First-principles data

[LAK on r2SCAN geometries] amorphous InGaZnO4, Zn atom (bonded to 4 O; 3.78 Å from the defect) at interstitial H (charge +1; as a hydroxyl; nearest metals Zn at 2.2 Å, In at 2.6 Å, Ga at 2.7 Å, In at 2.8 Å and Ga at 2.9 Å) (remark: such values missed their lab check; a learned potential made the glass): C_Q(⁶⁷Zn) = -13.3 MHz